| Formula | Space group | System | Method | Remark | Surface energy γ [J/m²] |
|---|---|---|---|---|---|
| Al2BiP(112) surface | I-42d | - | r2SCAN+rVV10 | - | 0.90 |
| Mg2SiSe4(100) surface | Pnma | - | r²SCAN | - | 0.33 |
| Lu4Zr3O12(20-1) surface | P-1 | - | r²SCAN | - | 1.25 |
| Ta2Co3Si | P63/mmc | (11-21) surface | r²SCAN | - | 2.88 |
| PbTi3N2(10-12) surface | P63/mmc | - | r²SCAN | - | 1.14 |
| Cd5TeS4(101) surface | I-4m2 | - | r²SCAN | may be polar | 0.46 |
| CdSnGeAsP(001) surface | P1 | - | r²SCAN | - | 0.57 |
| Fe3Zn(010) surface | Cmmm | - | r²SCAN | - | 2.07 |
| PrBi3Se6(10-1) surface | P21/m | - | r2SCAN+rVV10 | - | 0.36 |
| AgSe2(100) surface | Pa-3 | - | r2SCAN+rVV10 | - | 0.40 |
| Nb5Sb4(110) surface | I4/m | - | r²SCAN | - | 0.73 |
| Mn2CrSbO6 | P21/c | (001) surface | r2SCAN+U | - | 1.39 |